DFT results

## Ta2O5 (Cmmm), Ge substituting for O (site 1 of 3), 1 in 20
r2SCAN+D3(BJ) results
theoretical widest gap near the Fermi level: 1.811 eV
theoretical gap between filled and empty levels: 0.000 eV
lab value: undoped Ta2O5 (phase not stated): band gap 3.9 eV

## Ba2Pt6GeAs (R-3m), (10-10) surface, 7.7 Å film
DFT (PBEsol) results
work function: 4.12 eV

## tetragonal AlNi4Sr2Ge3 (P-4m2), neutral antisite Al on the Ni sublattice (site 2 of 3), 30-atom cell, from the pure elements
DFT (PBEsol) results
formation energy: 0.04 eV

## Ag2MnCr2S6 (C2/m), (110) surface, 10.1 Å film
LDA+U results
largest spin moment on one atom: 3.714 μB

## monoclinic Sn2SSe3 (P2/m), atomically thin sheet, 1 layer
DFT-LDA results
remark: doubtful: it includes the strain energy of another functional's geometry
formation energy: -0.32 eV per atom

## RbBrCl2 (P63/mmc), Se substituting for Br, 1 in 8
DFT-LDA results
remark: doubtful: it includes the strain energy of another functional's geometry
substitution energy: 1.64 eV

## Mo2SeTe3 (Pm)
optB86b-vdW results
density of states within about 0.2 eV of the Fermi level: 0.314 states/eV per atom

## tetragonal CuAg2Mg (I4/mmm)
r2SCAN+D3(BJ) results
volume: 15.6 Å³ per atom

## orthorhombic B5P2AsSb2 (Imm2)
r2SCAN meta-GGA results
lattice constant a: 3.433 Å
lattice constant b: 3.435 Å
lattice constant c: 24.52 Å
density: 4.990 g/cm³
mean distance to the nearest neighbour: 2.072 Å
shortest distance between two atoms: 2.022 Å

## tetragonal HgZn2MgTe4 (I-4)
MACE-MPA-0+D3(BJ) (machine-learned potential) results
bulk modulus: 46 GPa

## α-PbO2 (Pbcn), Fe substituting for Pb, 1 in 8
TASK results
remark: doubtful: the moment doesn't fit the electron count, so bands are partly filled on this k-mesh
net spin moment of the cell: 3.695 μB
largest spin moment on one atom: 3.292 μB

## Fe7InC2 (Fm-3m)
LAK results
volume: 12.3 Å³ per atom

## rhombohedral Rh3Y2Si (R-3m)
r2SCAN meta-GGA results
density of states within about 0.4 eV of the Fermi level: 0.482 states/eV per atom

## rhombohedral CuCo (R-3m), (11-20)-oriented surface, 5.0 Å film
DFT (PBEsol) results
surface energy: 2.42 J/m²

## hexagonal In3Pd2PtY3 (P-62m), (10-10)-oriented surface, 13.1 Å film
r2SCAN meta-GGA results
remark: doubtful
density of states within about 0.2 eV of the Fermi level: 0.642 states/eV per atom

## Sc4Ta2BC3 (P1)
HSEsol results
volume: 14.6 Å³ per atom

## tetragonal Ga2Y4O (I4/mmm), (100)-oriented surface, 4.5 Å film
HISS+SOC results
theoretical smallest direct gap: 0.232 eV

## rhombohedral Zn3AuMg4 (R-3m)
DFT (PBEsol) results
formation energy: -0.21 eV per atom

## tetragonal Ga2V6C (I4/mmm), (101)-oriented surface, 13.2 Å film
DFT (PBEsol) results
density of states within about 0.2 eV of the Fermi level: 0.829 states/eV per atom

## tetragonal Hf4ScN4 (I4/m), (001)-oriented surface, 4.5 Å film
BLYP results
remark: doubtful: it includes the strain energy of another functional's geometry
surface energy: 1.21 J/m²

## tetragonal Cd2SrGe2 (I4/mmm), (100)-oriented surface, 8.9 Å film
r2SCAN meta-GGA results
mean distance to the nearest neighbour: 2.779 Å
distance between the film's outermost nuclei: 7.137 Å
shortest distance between two atoms: 2.524 Å

## triclinic In2ZnS2Se2 (P1), As atom occupying a S lattice site (site 2 of 2), 1 in 10
r2SCAN meta-GGA results
substitution energy: 1.96 eV

## hexagonal InPt3 (P63/mmc), (0001)-oriented surface, 4.6 Å film
r2SCAN meta-GGA results
mean distance to the nearest neighbour: 2.758 Å
distance between the film's outermost nuclei: 2.779 Å
shortest distance between two atoms: 2.721 Å

## trigonal In2Pd2Sc (P-3m1), (0001)-oriented surface, 5.5 Å film
WC results
remark: doubtful
density of states within about 0.2 eV of the Fermi level: 0.540 states/eV per atom

## monoclinic HgNaSe (C2/m), (010)-oriented surface, 13.4 Å film
DFT (PBEsol) results
surface energy: 0.23 J/m²

## hexagonal Sc2SbSe (P-6m2), (11-20)-oriented surface, 9.8 Å film
DFT-LDA results
remark: doubtful: it includes the strain energy of another functional's geometry
surface energy: 1.09 J/m²

## orthorhombic Y3LaTe4 (Cmmm)
MVS results
density of states within about 0.4 eV of the Fermi level: 0.591 states/eV per atom

## monoclinic AlCu2Ti (P2/m), neutral Ti vacancy, 36-atom cell, from the pure elements
MACE-MPA-0 (machine-learned potential) results
formation energy: 1.50 eV

## monoclinic ZrHf5CO2 (Cm)
SevenNet-0 (machine-learned potential) results
bulk modulus: 165 GPa

## trigonal Al3NP2 (P3m1), neutral P vacancy (site 1 of 4), 48-atom cell, from the pure elements
vdW-DF-C09 results
remark: doubtful: it includes the strain energy of another functional's geometry
formation energy: 2.65 eV

## tetragonal InRu2Hf (P4/mmm), neutral Hf vacancy, 32-atom cell
AM05 results
density of states within about 0.4 eV of the Fermi level: 0.896 states/eV per atom

## 3R delafossite CuYO2, Li atom occupying a Cu lattice site, 1 in 13
r2SCAN meta-GGA results
lattice constant a: 3.527 Å
lattice constant c: 17.03 Å
mean distance from the doped site to its 2 nearest neighbours: 1.812 Å
change in volume per atom: -0.102 %